With r2SCAN+rVV10, we obtain for AgPbBr3 (R3c) a shear modulus of 5 GPa and a Young's modulus of 14 GPa. With r2SCAN, we obtain for Cd2CuInSe4 (I-42m) a shear modulus of 19 GPa and a Young's modulus of 50 GPa. Calculations on BiCs2Sb2 (Fmmm) with r2SCAN+rVV10 yield a shear modulus of 3 GPa and a Young's modulus of 9 GPa. Calculations on Co2Rh3 (R-3m) with r2SCAN yield a shear modulus of 112 GPa and a Young's modulus of 291 GPa. Calculations on Se2Te (C2) with r2SCAN+rVV10 yield a shear modulus of 13 GPa and a Young's modulus of 34 GPa. With r2SCAN+rVV10, we obtain for Ti2NbPd (Fm-3m) a shear modulus of 57 GPa and a Young's modulus of 153 GPa. Calculations on Sr2CoWO6 (P21/c) with r2SCAN+U yield a shear modulus of 65 GPa and a Young's modulus of 170 GPa. With PBEsol, we obtain for Ir2La6Pt (P-31m) a shear modulus of 17 GPa and a Young's modulus of 47 GPa. Calculations on Sc3PtZn2 (P-3m1) with r2SCAN yield a shear modulus of 47 GPa and a Young's modulus of 122 GPa. Calculations on ErUN2 (P4/mmm) with r2SCAN yield a shear modulus of 123 GPa and a Young's modulus of 300 GPa. With r2SCAN, we obtain for SrSi4O9 (P321) a shear modulus of 71 GPa and a Young's modulus of 179 GPa. With r2SCAN, we obtain for TaW3 (Fm-3m) a shear modulus of 125 GPa and a Young's modulus of 329 GPa. Calculations on CaO8Zn7 (P3m1) with r2SCAN yield a shear modulus of 36 GPa and a Young's modulus of 98 GPa. With r2SCAN, we obtain for InMg5Sc2 (Amm2) a shear modulus of 27 GPa and a Young's modulus of 69 GPa. With r2SCAN, we obtain for NiPZr4 (I422) a shear modulus of 51 GPa and a Young's modulus of 135 GPa. Calculations on Ni3Cu (Pm-3m) with r2SCAN yield a shear modulus of 88 GPa and a Young's modulus of 231 GPa.